* BiSnTe2 (R-3m): r2SCAN+rVV10 volume 31.9 Å³/atom